DFT results

Li2NbSbO6 in R-3, neutral Sb vacancy, 40-atom cell, from the pure elements | DFT-PBE (remark: doubtful: the cells may differ in a second way, such as a distortion that only some of them made, so their differences needn't come from the stated change) | E_form 11.70 eV
MoP in P3m1, neutral Mo vacancy, 36-atom cell, P-rich | DFT-PBEsol | E_form 0.90 eV
monoclinic Ge5Se6Sn in Pm, neutral germanium vacancy (site 3 of 3), 24 atoms per supercell, pure elements as reference | PET-MAD-S 1.6 (machine-learned potential) | E_form 0.10 eV
MgTiO3 in C2/m, neutral Ti vacancy, 30-atom cell, from the pure elements | MACE-MPA-0 (machine-learned potential) | E_form 12.35 eV
HgS in P63mc, neutral Hg vacancy (site 3 of 3), 36-atom cell, S-rich | PBE+D4 (remark: doubtful: it includes the strain energy of another functional's geometry) | E_form 2.28 eV
willemite-II Si3N4 in I-43d, neutral N vacancy, 28-atom cell, Si-rich | PW91 (remark: doubtful: it includes the strain energy of another functional's geometry) | E_form 3.41 eV
monoclinic Pb2ZrTiO6 (lead zirconate titanate 50/50) in Pm, neutral oxygen vacancy (next to 1 Zr), 30 atoms per supercell, pure elements as reference | DFT-PBE (remark: doubtful: it includes the strain energy of another functional's geometry) | E_form 4.85 eV
wurtzite aluminium arsenide in P6_3mc, neutral aluminum vacancy, 36-atom cell, As-rich growth conditions | DFT-r2SCAN | E_form 3.23 eV
hexagonal ordered W0.5Mo0.5Te2 in P-6m2, neutral molybdenum self-interstitial, 24 atoms per supercell, pure elements as reference | DFT-PBEsol (remark: doubtful: it includes the strain energy of another functional's geometry) | E_form 3.06 eV
PbSnSe2 in R-3m, neutral Li interstitial, 28-atom cell, from the pure elements | DFT (LDA) (remark: doubtful) | E_form -0.57 eV
cubic CN3Zr4 in Pm-3m, neutral nitrogen vacancy, 32 atoms per supercell, pure elements as reference | PET-MAD-S 1.6 (machine-learned potential) | E_form 3.36 eV
rhombohedral Al5As2N2P in R3m, neutral aluminum vacancy (site 5 of 5), 30 atoms per supercell, pure elements as reference | DFT-PBE (remark: doubtful) | E_form 2.35 eV
orthorhombic Ba2O9SrTi3 in Pmm2, neutral oxygen vacancy (site 5 of 6), 30 atoms per supercell, pure elements as reference | MACE-MPA-0 (machine-learned potential) | E_form 5.20 eV
cubic AuCo3 in Pm-3m, neutral gold on the cobalt site, 32-atom cell, Co-rich growth conditions | PET-OMat-S (machine-learned potential) | E_form -0.12 eV
orthorhombic Mo3NbS8 in Pmm2, neutral niobium on the molybdenum site (site 3 of 3), 24 atoms per supercell, pure elements as reference | PBE+D3(BJ) | E_form -0.43 eV
Sn3GeSi2N8 in Pm, neutral Sn vacancy (site 2 of 3), 28-atom cell, from the pure elements | DFT-PBEsol | E_form 8.10 eV